DFT results

hexagonal WVSe4 (P-6m2, hexagonal), -2.25% uniaxial strain along [1-100], other dimensions held / LAK / DOS within ~0.2 eV of E_F 0.092 states/eV per atom / spin polarisation in the vicinity of the Fermi level -40.42 % / highest spin magnetic moment among all atomic sites 1.081 μ_B